First-principles data

| formula | case | method | remark | result |
|---|---|---|---|---|
| the aqueous equilibrium [AsCl3] + Cl⁻ ⇌ [AsCl4]⁻ | - | ωB97M-V/SMD//B3LYP-D4 with no outer waters | this method missed its lab check; the method's mean absolute error on like measurements is 8.1 log units | log10 of the stability constant at 25 °C 1.3; standard molar Gibbs energy of reaction at 25 °C -7.3 kJ mol⁻¹ |
| [Zn(C₃H₄N₂)(H₂O)₅]²⁺ + C₃H₄N₂ ⇌ [Zn(C₃H₄N₂)₂(H₂O)₄]²⁺ + H₂O in water | ligand, in any protonation state: pyrazole | r²SCAN-D4/SMD//B3LYP-D4 with no outer waters | the same calculation in ωB97M-V/SMD missed its lab check; the method's mean absolute error on like measurements is 8.8 log units | log10 of the stability constant at 25 °C 1.3 |
| [Y(H₂O)₈]³⁺(aq) + Cl⁻(aq) ⇌ [YCl(H₂O)₇]²⁺(aq) + H₂O | - | ωB97M-V/SMD//B3LYP-D4 with 12 explicit outer waters plus a DLPNO-CCSD(T) correction found without them | the same calculation in ωB97M-V/SMD missed its lab check; the method's mean absolute error on like measurements is 2.3 log units; a species may have a lower form | log10 of the stability constant at 25 °C 0.5 |
| aqueous-phase ligand substitution [Cu(H₂O)₆]²⁺ + HS⁻ → [Cu(HS)(H₂O)₄]⁺ + 2 H₂O | ligand, in any protonation state: sulfide | r²SCAN-D4/SMD//B3LYP-D4 with no outer waters | the same calculation in ωB97M-V/SMD missed its lab check; the method's mean absolute error on like measurements is 8.8 log units | log10 of the stability constant at 25 °C 19.1 |